Fe_C in diamond (carbon) (charge -1, spin 1/2, about C3v symmetry, nucleus: C with 3 C at 1.49 Å and 1 Fe at 1.75 Å, 1.75 Å from the atom with the most spin) was studied in PBEsol on HSE06 geometries, where its isotropic ¹³C hyperfine coupling a equals 0.45 MHz, its axial ¹³C hyperfine coupling b (A∥ = a + 2b) equals 19.5 MHz and its net spin on the atom (in its Voronoi cell) equals 0.150 electrons.
The B_Si–Cl_C pair in 4H-silicon carbide (4H polytype, charge -1, spin 1/2, on the hexagonal site of C and the quasi-cubic site of Si, about C1 symmetry, nucleus: C with 4 Si at 1.83 to 1.90 Å, 1.83 Å from the atom with the most spin) was studied in PBEsol on HSE06 geometries, where its isotropic ¹³C hyperfine coupling a equals 19.0 MHz, its axial ¹³C hyperfine coupling b (A∥ = a + 2b) equals 2.02 MHz and its net spin on the atom (in its Voronoi cell) equals 0.032 electrons.